| compound | symmetry | theory | result |
|---|---|---|---|
| Ca3Cu2Au9 | Immm | r2SCAN meta-GGA | unscreened plasma energy of free electrons 4.30 eV; least unscreened plasma energy over polarisations 3.73 eV; plasmonic quality −ε1/ε2 at 633 nm 0.59; sunlight absorbed by an opaque piece 34 %; daylight through a 10 nm film 35 %; width of hyperbolic range 0.00 eV |
| orthorhombic AuY$_4$Te$_3$ | Cmmm, orthorhombic | r2SCAN+rVV10 | unscreened plasma energy of free electrons 2.74 eV; least unscreened plasma energy over polarisations 2.36 eV; lowest plasmon 14.89 eV; sunlight absorbed by an opaque piece 59 %; daylight through a 10 nm film 52 %; width of hyperbolic range 0.00 eV |
| orthorhombic AuMg$_2$ | Pnma, orthorhombic | r2SCAN meta-GGA | unscreened plasma energy of free electrons 7.02 eV; least unscreened plasma energy over polarisations 6.55 eV; lowest plasmon 8.56 eV; plasmonic quality −ε1/ε2 at 633 nm 1.6; sunlight absorbed by an opaque piece 18 %; daylight through a 10 nm film 28 % |
| CrB-type niobium monoboride | - | r2SCAN meta-GGA | unscreened plasma energy of free electrons 4.88 eV; least unscreened plasma energy over polarisations 4.19 eV; lowest plasmon 22.05 eV; plasmonic quality −ε1/ε2 at 633 nm 0.02; sunlight absorbed by an opaque piece 43 %; daylight through a 10 nm film 25 % |
| LaPt | Cmcm | r2SCAN meta-GGA | unscreened plasma energy of free electrons 5.31 eV; least unscreened plasma energy over polarisations 4.58 eV; lowest plasmon 11.22 eV; sunlight absorbed by an opaque piece 47 %; daylight through a 10 nm film 32 %; width of hyperbolic range 0.00 eV |
| tetragonal AuLaN | P4/nmm, tetragonal | r2SCAN meta-GGA | unscreened plasma energy of free electrons 3.97 eV; least unscreened plasma energy over polarisations 3.90 eV; lowest plasmon 12.40 eV; interband onset 0.45 eV; sunlight absorbed by an opaque piece 62 %; daylight through a 10 nm film 46 % |
| tetragonal AuNiMn$_2$N | P4/mmm, tetragonal | r2SCAN meta-GGA | unscreened plasma energy of free electrons 3.31 eV; least unscreened plasma energy over polarisations 2.12 eV; lowest plasmon 11.09 eV; sunlight absorbed by an opaque piece 48 %; daylight through a 10 nm film 24 %; width of hyperbolic range 0.00 eV |
| Mg4CuAu3 | R-3m | r2SCAN meta-GGA | unscreened plasma energy of free electrons 8.17 eV; least unscreened plasma energy over polarisations 7.91 eV; lowest plasmon 8.03 eV; plasmonic quality −ε1/ε2 at 633 nm 2.0; sunlight absorbed by an opaque piece 15 %; daylight through a 10 nm film 24 % |